DFT results

compound; space group; functional; Debye temperature from elastic constants [K]
In₃Pd₂RuMg₃; P6̄2m, No. 189; DFT-PBEsol; 276.7